First-principles data

* Sn2TiS6 (C2/m, no. 12): rVV10 Hill-averaged shear modulus GH 19.91 GPa, VRH-averaged elastic modulus E 50.56 GPa, Poisson's ratio νH in the Hill approximation 0.270
* CaTlO6I (P312): PBEsol Hill-averaged shear modulus GH 37.01 GPa, VRH-averaged elastic modulus E 97.35 GPa, C11 184.7 GPa, C12 108.0 GPa, C13 47.53 GPa
* YAgSn (F-43m, no. 216): PET-OMat-S (machine-learned potential) Hill-averaged shear modulus GH 32.33 GPa, VRH-averaged elastic modulus E 83.72 GPa, C11 102.0 GPa, C12 51.03 GPa, C44 37.88 GPa, Poisson's ratio νH in the Hill approximation 0.295
* Ba3Ti2O7 (I4/mmm, no. 139): rigid-ion Morse (force field) Hill-averaged shear modulus GH 53.40 GPa, VRH-averaged elastic modulus E 139.7 GPa, C11 174.5 GPa, C12 92.12 GPa, C13 90.87 GPa, C33 196.3 GPa